Calculated properties

oxygen-vacancy–hydrogen complex near the interface of an amorphous Al₂O₃ film on amorphous InGa₃Zn₂O₈, at a depth of 1.2 Å in amorphous Al₂O₃ from interface 1
functional: HSE06
remark: one site in one model; one charge is only metastable; this method missed its lab check
thermodynamic transition level ε(+1/0) relative to the valence band maximum of amorphous InGa₃Zn₂O₈: 4.74 eV
thermodynamic transition level ε(+1/-1) relative to the valence band maximum of amorphous InGa₃Zn₂O₈: 4.10 eV
thermodynamic transition level ε(0/-1) relative to the valence band maximum of amorphous InGa₃Zn₂O₈: 3.47 eV

an O vacancy near the interface of amorphous HfO2 on amorphous InGa3Zn2O8, 2.0 Å into the amorphous HfO2 from interface 1
functional: HSE06
remark: one site in one model; one charge is only metastable; this method missed its lab check
thermodynamic transition level ε(+1/0) relative to the valence band maximum of amorphous InGa₃Zn₂O₈: 4.06 eV